First-principles data

molybdenum adatom on ruthenium (10$\bar{1}$0) | transition-state theory on r2SCAN+rVV10 with PBEsol's prefactor (remark: this method missed its lab check on barriers; the slab's magnetism may be an artefact) | rate per path of hopping in the easiest direction (25 °C): 75000 s⁻¹ | rate per path of hopping in the easiest direction (100 °C): 2.6e+06 s⁻¹ | rate per path of hopping in the easiest direction (250 °C): 1.5e+08 s⁻¹ | rate per path of hopping in the easiest direction (400 °C): 1.4e+09 s⁻¹
a single Ru adatom on one layer of pseudomorphic Co on Rh(111) | transition-state theory on PBEsol (remark: not checked against measurements; it's partly embedded in the top layer; functionals disagree on its spin; the added element's arrangement is assumed; the prefactor is assumed, and may be tenfold off) | rate per path of hopping in the easiest direction (25 °C): 25000 s⁻¹ | rate per path of hopping in the easiest direction (100 °C): 1.5e+06 s⁻¹ | rate per path of hopping in the easiest direction (250 °C): 1.8e+08 s⁻¹ | rate per path of hopping in the easiest direction (400 °C): 2.7e+09 s⁻¹
isolated Mo atom on pristine Pnma-NiSi(010) (b < a, c) | transition-state theory on rev-vdW-DF2 with r2SCAN+rVV10's prefactor (remark: the same calculation in r2SCAN+rVV10 missed its lab check on barriers; the thin slab distorts; the surface is metastable, as it has a lower form) | rate per path of hopping in the easiest direction (25 °C): 9.1e-23 s⁻¹ | rate per path of hopping in the easiest direction (100 °C): 9.5e-16 s⁻¹ | rate per path of hopping in the easiest direction (250 °C): 9.6e-08 s⁻¹ | rate per path of hopping in the easiest direction (400 °C): 0.0026 s⁻¹
single cobalt adatom on cobalt (0001) with zinc on a quarter of the top-layer lattice sites | transition-state theory on RPBE (remark: not checked against measurements; the added element's arrangement is assumed) | rate per path of hopping in the easiest direction (25 °C): 0.23 s⁻¹ | rate per path of hopping in the easiest direction (100 °C): 100 s⁻¹ | rate per path of hopping in the easiest direction (250 °C): 110000 s⁻¹ | rate per path of hopping in the easiest direction (400 °C): 5.1e+06 s⁻¹
single copper adatom on copper (111) with gold on a quarter of the top-layer lattice sites | transition-state theory on PBEsol with r2SCAN+rVV10's prefactor (remark: not checked against measurements; the added element's arrangement is assumed) | rate per path of hopping in the easiest direction (25 °C): 4.8e+07 s⁻¹ | rate per path of hopping in the easiest direction (100 °C): 4e+08 s⁻¹ | rate per path of hopping in the easiest direction (250 °C): 4.5e+09 s⁻¹ | rate per path of hopping in the easiest direction (400 °C): 1.7e+10 s⁻¹
Co monomer on a monolayer of Pd strained pseudomorphically to Mo(110) | transition-state theory on RPBE with r2SCAN+rVV10's prefactor (remark: not checked against measurements; the added element's arrangement is assumed) | rate per path of hopping in the easiest direction (25 °C): 2e+07 s⁻¹ | rate per path of hopping in the easiest direction (100 °C): 2.2e+08 s⁻¹ | rate per path of hopping in the easiest direction (250 °C): 3.3e+09 s⁻¹ | rate per path of hopping in the easiest direction (400 °C): 1.5e+10 s⁻¹
single Mo adatom on the Ta_0.75Pb_0.25 top layer of Ta(110) | transition-state theory on PBEsol with r2SCAN+rVV10's prefactor (remark: not checked against measurements; the adatom is metastable, as it's lower once it enters or rearranges the surface; the added element's arrangement is assumed) | rate per path of hopping in the easiest direction (25 °C): 7.3e-12 s⁻¹ | rate per path of hopping in the easiest direction (100 °C): 4.2e-07 s⁻¹ | rate per path of hopping in the easiest direction (250 °C): 0.11 s⁻¹ | rate per path of hopping in the easiest direction (400 °C): 110 s⁻¹
a single Ag adatom on bare α-Al2O3(0001) | transition-state theory on r2SCAN+rVV10 (remark: this method missed its lab check on barriers; the prefactor is assumed, and may be tenfold off) | rate per path of hopping in the easiest direction (25 °C): 3.4e+10 s⁻¹ | rate per path of hopping in the easiest direction (100 °C): 1.2e+11 s⁻¹
one adsorbed Ti atom on the bare (10$\bar{1}$0) surface of AlN | transition-state theory on HSE06//r2SCAN+rVV10 with r2SCAN+rVV10's prefactor (remark: the same calculation in r2SCAN+rVV10 missed its lab check on barriers; the adatom is metastable, as it's lower once it enters or rearranges the surface; the program warned about an electronic state; assumes that the spin changes freely along the path) | rate per path of hopping in the easiest direction (25 °C): 34 s⁻¹ | rate per path of hopping in the easiest direction (100 °C): 6700 s⁻¹ | rate per path of hopping in the easiest direction (250 °C): 2.8e+06 s⁻¹ | rate per path of hopping in the easiest direction (400 °C): 7.7e+07 s⁻¹
single Ni atom adsorbed on the H-passivated Si(100)-2×1 surface with one H per dimer atom | transition-state theory on PBEsol with r2SCAN+rVV10's prefactor (remark: the same calculation in r2SCAN+rVV10 missed its lab check on barriers; the adatom is metastable, as it's lower once it enters or rearranges the surface; it lies within the top layers, so is no ordinary adatom) | rate per path of hopping in the easiest direction (25 °C): 8.6e-12 s⁻¹ | rate per path of hopping in the easiest direction (100 °C): 6.3e-07 s⁻¹ | rate per path of hopping in the easiest direction (250 °C): 0.22 s⁻¹ | rate per path of hopping in the easiest direction (400 °C): 260 s⁻¹
one adsorbed Al atom on the bare (10$\bar{1}$0) surface of GaN | transition-state theory on PBEsol with r2SCAN+rVV10's prefactor (remark: the same calculation in r2SCAN+rVV10 missed its lab check on barriers) | rate per path of hopping in the easiest direction (25 °C): 2.2e+07 s⁻¹ | rate per path of hopping in the easiest direction (100 °C): 2.4e+08 s⁻¹ | rate per path of hopping in the easiest direction (250 °C): 3.8e+09 s⁻¹ | rate per path of hopping in the easiest direction (400 °C): 1.8e+10 s⁻¹
Cu monomer on a monolayer of Nb strained pseudomorphically to W(110) | transition-state theory on r2SCAN+rVV10 (remark: not checked against measurements; the added element's arrangement is assumed) | rate per path of hopping in the easiest direction (25 °C): 7.3e+07 s⁻¹ | rate per path of hopping in the easiest direction (100 °C): 5.1e+08 s⁻¹ | rate per path of hopping in the easiest direction (250 °C): 4.6e+09 s⁻¹ | rate per path of hopping in the easiest direction (400 °C): 1.6e+10 s⁻¹
molybdenum adatom on zirconium (0001) | transition-state theory on PBEsol (remark: the same calculation in r2SCAN+rVV10 missed its lab check on barriers; a lower route may have been missed; functionals disagree on its spin) | rate per path of hopping in the easiest direction (25 °C): 200000 s⁻¹ | rate per path of hopping in the easiest direction (100 °C): 5.2e+06 s⁻¹ | rate per path of hopping in the easiest direction (250 °C): 2.1e+08 s⁻¹ | rate per path of hopping in the easiest direction (400 °C): 1.7e+09 s⁻¹
one adsorbed Mo atom on the bare (110) surface of RuAl | transition-state theory on RPBE with rev-vdW-DF2's prefactor (remark: the same calculation in r2SCAN+rVV10 missed its lab check on barriers) | rate per path of hopping in the easiest direction (25 °C): 6.8e-10 s⁻¹ | rate per path of hopping in the easiest direction (100 °C): 1.6e-05 s⁻¹ | rate per path of hopping in the easiest direction (250 °C): 1.5 s⁻¹ | rate per path of hopping in the easiest direction (400 °C): 900 s⁻¹
isolated Co atom on a single WS$_{2}$ layer | transition-state theory on r2SCAN+rVV10 (remark: this method missed its lab check on barriers) | rate per path of hopping in the easiest direction (25 °C): 0.0099 s⁻¹ | rate per path of hopping in the easiest direction (100 °C): 8.9 s⁻¹ | rate per path of hopping in the easiest direction (250 °C): 21000 s⁻¹ | rate per path of hopping in the easiest direction (400 °C): 1.5e+06 s⁻¹
a single Pt adatom on one layer of pseudomorphic Ag on Pt(111) | transition-state theory on RPBE with PBEsol's prefactor (remark: not checked against measurements; the added element's arrangement is assumed; only a scale, as the barrier is under 3 kT) | rate per path of hopping in the easiest direction (25 °C): 1.6e+11 s⁻¹ | rate per path of hopping in the easiest direction (100 °C): 2.6e+11 s⁻¹ | rate per path of hopping in the easiest direction (250 °C): 4.5e+11 s⁻¹ | rate per path of hopping in the easiest direction (400 °C): 6e+11 s⁻¹
lone tungsten adatom on otherwise adsorbate-free β-Mo$_{2}$N(001) | transition-state theory on r2SCAN+rVV10 with rev-vdW-DF2's prefactor (remark: this method missed its lab check on barriers; the adatom is metastable, as it's lower once it enters or rearranges the surface; the slab's magnetism may be an artefact) | rate per path of hopping in the easiest direction (25 °C): 2.9e-07 s⁻¹ | rate per path of hopping in the easiest direction (100 °C): 0.0018 s⁻¹ | rate per path of hopping in the easiest direction (250 °C): 37 s⁻¹ | rate per path of hopping in the easiest direction (400 °C): 9000 s⁻¹
single Si adatom on bare CoSi2(111), ending in a Si-Co-Si trilayer | transition-state theory on r2SCAN+rVV10 (remark: this method missed its lab check on barriers) | rate per path of hopping in the easiest direction (25 °C): 0.044 s⁻¹ | rate per path of hopping in the easiest direction (100 °C): 32 s⁻¹ | rate per path of hopping in the easiest direction (250 °C): 59000 s⁻¹ | rate per path of hopping in the easiest direction (400 °C): 3.8e+06 s⁻¹
isolated Ir adatom on Ir(111) biaxially stretched by 3% | transition-state theory on r2SCAN+rVV10 (remark: not checked against measurements; the program warned about an electronic state) | rate per path of hopping in the easiest direction (25 °C): 19 s⁻¹ | rate per path of hopping in the easiest direction (100 °C): 3500 s⁻¹ | rate per path of hopping in the easiest direction (250 °C): 1.3e+06 s⁻¹ | rate per path of hopping in the easiest direction (400 °C): 3.5e+07 s⁻¹
nickel adatom on silver (111) | transition-state theory on r2SCAN+rVV10 (remark: this method missed its lab check on barriers; only a scale, as the barrier is under 3 kT) | rate per path of hopping in the easiest direction (25 °C): 1.2e+11 s⁻¹ | rate per path of hopping in the easiest direction (100 °C): 2.1e+11 s⁻¹ | rate per path of hopping in the easiest direction (250 °C): 4e+11 s⁻¹ | rate per path of hopping in the easiest direction (400 °C): 5.8e+11 s⁻¹
a single W adatom on Au(111) | transition-state theory on PBEsol with r2SCAN+rVV10's prefactor (remark: the same calculation in r2SCAN+rVV10 missed its lab check on barriers; the adatom is metastable, as it's lower once it enters or rearranges the surface; only a scale, as the barrier is under 3 kT) | rate per path of hopping in the easiest direction (25 °C): 2.9e+11 s⁻¹ | rate per path of hopping in the easiest direction (100 °C): 4.2e+11 s⁻¹ | rate per path of hopping in the easiest direction (250 °C): 6.4e+11 s⁻¹ | rate per path of hopping in the easiest direction (400 °C): 8.1e+11 s⁻¹
one adsorbed Sn atom on the bare (100) surface of TiN | transition-state theory on RPBE with r2SCAN+rVV10's prefactor (remark: the same calculation in r2SCAN+rVV10 missed its lab check on barriers; the program warned about an electronic state) | rate per path of hopping in the easiest direction (25 °C): 45 s⁻¹ | rate per path of hopping in the easiest direction (100 °C): 5900 s⁻¹ | rate per path of hopping in the easiest direction (250 °C): 1.5e+06 s⁻¹ | rate per path of hopping in the easiest direction (400 °C): 3.4e+07 s⁻¹
single nitrogen adatom on the clean tantalum-terminated (0001) surface of θ-TaN | transition-state theory on RPBE with rev-vdW-DF2's prefactor (remark: the same calculation in r2SCAN+rVV10 missed its lab check on barriers) | rate per path of hopping in the easiest direction (25 °C): 5000 s⁻¹ | rate per path of hopping in the easiest direction (100 °C): 360000 s⁻¹ | rate per path of hopping in the easiest direction (250 °C): 4.9e+07 s⁻¹ | rate per path of hopping in the easiest direction (400 °C): 7.5e+08 s⁻¹
a single Ru adatom on monolayer MoS2 under 1.5% of biaxial tension | transition-state theory on r2SCAN+rVV10 (remark: this method missed its lab check on barriers) | rate per path of hopping in the easiest direction (25 °C): 0.054 s⁻¹ | rate per path of hopping in the easiest direction (100 °C): 35 s⁻¹ | rate per path of hopping in the easiest direction (250 °C): 57000 s⁻¹ | rate per path of hopping in the easiest direction (400 °C): 3.5e+06 s⁻¹
lone rhodium adatom on otherwise adsorbate-free β-Si$_{3}$N$_{4}$(0001) | transition-state theory on PBEsol with r2SCAN+rVV10's prefactor (remark: the same calculation in r2SCAN+rVV10 missed its lab check on barriers; the surface is metastable, as it has a lower form) | rate per path of hopping in the easiest direction (25 °C): 6.7e-28 s⁻¹ | rate per path of hopping in the easiest direction (100 °C): 7.2e-20 s⁻¹ | rate per path of hopping in the easiest direction (250 °C): 1e-10 s⁻¹ | rate per path of hopping in the easiest direction (400 °C): 1.2e-05 s⁻¹